Formula, Case, Functional, Result
neutral Ar atom interacting with a neutral Te atom in vacuum, "lowest-lying state found, taken as positive with the positive pole at Te", scalar-relativistic r²SCAN, dipole moment (3.25 Å apart) -0.47 D; dipole moment (3.5 Å apart) -0.28 D
an isolated pair of neutral Cl and Pb atoms, "lowest electronic state found, positive if the Pb end is positive", scalar-relativistic r²SCAN, dipole moment (0.3 Å apart) 0.54 D; dipole moment (0.35 Å apart) 1.30 D; dipole moment (0.4 Å apart) 4.29 D; dipole moment (0.45 Å apart) 2.66 D; dipole moment (0.5 Å apart) -0.58 D; dipole moment (0.6 Å apart) -3.35 D
gaseous BHBr2, name: dibromoborane, ωB97M-V without VV10//ωB97X-D3(BJ), dipole moment 0.38 D
gaseous AsF, name: arsenic monofluoride, ωB97M-V without VV10//ωB97X-D3(BJ), dipole moment 1.78 D